Simulation summary

Formula & System & Theory & Remark & Result \\
\hline
bare Au(111) surface & reaction SiMe3(NMe2) → SiMe3* + NMe2* (dissociative adsorption), 1.16 nm² surface cell & rev-vdW-DF2//r2SCAN+rVV10 & not checked against measurements; a structure isn't fully relaxed & overall reaction energy, from the separated reactants to the product 0.63 eV \\
Co(0001) with 1.2 I per nm² on its terrace & etch step *Co + *I → CoI(g) (the Co is an adatom, and takes I from the terrace), 0.84 nm² cell & rev-vdW-DF2//r2SCAN+rVV10 & not checked against measurements & reaction energy with the products still adsorbed 0.16 eV \\
pristine Ru(0001) & reaction BuSH → SBu* + H* (by S-H scission; BuSH = butanethiol), 1.01 nm² supercell & RPBE//r2SCAN+rVV10 & not checked against measurements & ΔE, separated reactants → adsorbed products -1.76 eV \\
Hf2Si2O5N2 glass & reaction Hf-O + HF → Hf-F + H-O of one molecule with one Hf-O bond, single reaction site picked for a low TS: breaking bond 2.02 Å, first shell of attacked Hf 6 O, first shell of leaving O 2 Hf, angle at leaving atom 104° & r2SCAN on r2SCAN+rVV10 geometries & the same calculation in r2SCAN+rVV10 missed its lab check on reaction energies; a learned potential made the glass; other bonds change too; the search is unsure in glasses with a metal; the molecule falls apart with no barrier; the attacked bond doesn't fully break; includes a lasting rearrangement of the glass & energy of reaction from the separated gas molecule and glass, negative when energetically favored -1.97 eV \\
conversion of the ring species cyclo[C(CH)CCHCHCH]* to cyclo[C(C)CCHCHCH]* with release of H* onto Al/Sc-terminated Al3Sc(111) & - & r2SCAN+rVV10//rev-vdW-DF2 & not checked against measurements & reaction energy for separately adsorbed reactants and products 0.50 eV \\
pristine Cu(111) & reaction Ru(tmm)(CO)3 → Ru(tmm)(CO)2* + CO* (Ru(tmm)(CO)3 = tricarbonyl(trimethylenemethane)ruthenium) at a full inhibitor layer of pivalic acid (bound by tBuCOOH → C5H9O2* + ½ H2; 3.4 per nm²), 1.48 nm² supercell & rev-vdW-DF2//r2SCAN+rVV10 & not checked against measurements; the inhibitors move aside, over an unknown barrier & ΔE, separated reactants → adsorbed products 1.33 eV \\
RuCl2(CO)* ⟶ RuCl(CO)* + Cl* dissociation on the mixed Ru/Si-terminated (110) facet of RuSi (CsCl type) & - & r2SCAN+rVV10//rev-vdW-DF2 & this method puts whole depositions too far uphill & reaction energy for separately adsorbed reactants and products 0.16 eV \\
HN(CH3)2* → N(CH3)2* + H* on the Si-terminated tetragonal WSi2(112) surface & - & rev-vdW-DF2 & not checked against measurements & reaction energy for separately adsorbed reactants and products -0.45 eV \\
fluorine-passivated α-Al2O3(0001) with 15.3 fluorine atoms per nm² & ligand transfer F* + BCl3 → Cl* + BFCl2, which hands Cl to a top Al atom (originally bonded to 3 O and 3 F; already with 2 Cl in place of as many F), 1.37 nm² surface cell & HSE06-D3(BJ)//r2SCAN+rVV10 & not checked against measurements; a surface atom is also pulled from its site; the product has a lower form & reaction energy from the separated reactants to the separated products 1.25 eV; E_des of the gaseous product 0.07 eV \\
conversion of adsorbed AlH(CH3)2Cl and adsorbed Ti(CH3)Cl2 into adsorbed Al(CH3)2Cl and adsorbed TiH(CH3)Cl2 on Al-terminated Al3Ti(110) & - & r2SCAN+rVV10//rev-vdW-DF2 & this method puts whole depositions too far uphill; may include the slab's own magnetism; an adsorbate has partly split & reaction energy for separately adsorbed reactants and products -0.02 eV \\
native copper oxide modeled as Cu2O(100) with 5.6 bridging OH nm⁻² & reaction Hacac → acac* + H* (by O-H scission; Hacac = acetylacetone (enol)), 1.43 nm² supercell & r2SCAN+rVV10 & not checked against measurements & ΔE_r for forming the adsorbed products from the non-interacting reactants, with the surface annealed -1.00 eV \\
amorphous SiO2 with 4.1 OH per nm² & reaction [C4H7O2]* + Mo(CO)6 → [C4H7O2]Mo(CO)5* + CO at a full inhibitor layer of butanoic acid (bound by nPrCOOH + OH* → C4H7O2* + H2O; 3.4 per nm²), 1.45 nm² cell & HSE06-D3(BJ)//r2SCAN+rVV10 & not checked against measurements; one patch of a glass that a learned potential made; the separated products may be too high; the slab has a lower form & reaction energy from the separated reactants to the separated products 0.30 eV \\
HN(CH3)2* → N(CH3)2* + H* on Mo(110) & - & RPBE//rev-vdW-DF2 & not checked against measurements & reaction energy for separately adsorbed reactants and products -0.48 eV \\
4H-SiC(0001) with bilayer steps and an adsorbed H layer & reaction H* + H* → H2(g) (recombinative desorption) at an atom of a step's edge and a top atom bonded to it (C-H and Si-H), 2.62 nm² surface cell & RPBE//r2SCAN+rVV10 & not checked against measurements & energy change of reaction, final state = separated products 2.64 eV; ΔE_r to the adsorbed product state, prior to desorption 2.69 eV; product desorption energy -0.06 eV \\
the reaction SiF3N(CH3)2* → N(CH3)2* + SiF3* on Si-terminated PtSi(011) (axes b < a < c) & - & r2SCAN+rVV10//rev-vdW-DF2 & not checked against measurements & reaction energy for separately adsorbed reactants and products -0.83 eV \\
Mo(CO)3* → Mo(CO)2* + CO* on Si-terminated tetragonal MoSi2(112) & - & RPBE//rev-vdW-DF2 & this method puts whole depositions too far uphill & reaction energy for separately adsorbed reactants and products 0.52 eV \\